Simulation summary

When heavily Zn-doped 4H-SiC (P6_3mc) with 2.78% substitution on the C sublattice (1.3×10²¹ cm⁻³) (neutral dopants periodically arranged on hexagonal sites (4 Si neighbors, symmetry 3m), undoped lattice constants from r2SCAN, SOC omitted) is calculated with LAK on r2SCAN geometries (remark: not checked against measurements; another form is close in energy, and other methods may prefer it), the energy of the lowest majority-spin VBM-derived level relative to the undoped VBM is -0.174 eV, the spectral weight of the lowest level of the split valence band edge (majority spin) is 78 %, the doping-induced energy shift of the second-lowest VBM sublevel, majority spin is 1.657 eV and the spectral weight of the second-lowest majority-spin level derived from the valence-band edge is 15 %.

When In2O3 (Ia-3) with Mn on 3.12% of the In sites (9.5×10²⁰ cm⁻³) (periodic array of neutral dopants, site beside 6 O, at the undoped r2SCAN lattice, site symmetry 2, no spin-orbit coupling) is calculated with TASK on r2SCAN geometries (remark: not checked against measurements; another form is close in energy, and other methods may prefer it), the energy of the lowest majority-spin VBM-derived level relative to the undoped VBM is -0.045 eV, the spectral weight of the lowest level of the split valence band edge (majority spin) is 12 %, the doping-induced energy shift of the second-lowest VBM sublevel, majority spin is 0.010 eV, the spectral weight of the second-lowest majority-spin level derived from the valence-band edge is 62 %, the majority-spin doping shift of the third-lowest VBM split level is 0.175 eV and the majority-spin weight of the third-lowest level split from the VBM is 18 %.

When ZnSe (space group F-43m) doped with Sb to 1.4×10²¹ cm⁻³ (6.25% substitution of Se) (periodically doped with neutral impurities, r2SCAN cell parameters from before doping, excluding SOC) is calculated with HSE06 on r2SCAN geometries (remark: not checked against measurements; its carriers are neither clearly free nor bound; the valence band edge is ill-defined), the shift due to doping of the lowest-energy minority-spin level arising from the splitting of the valence band maximum (VBM) is -0.335 eV, the minority-spin spectral weight carried by the lowest level arising from the splitting of the valence band maximum (VBM) is 45 %, the shift due to doping of the second-lowest minority-spin level arising from the splitting of the valence band maximum (VBM) is 0.749 eV and the spectral weight of the second-lowest VBM-derived level (minority spin) is 51 %.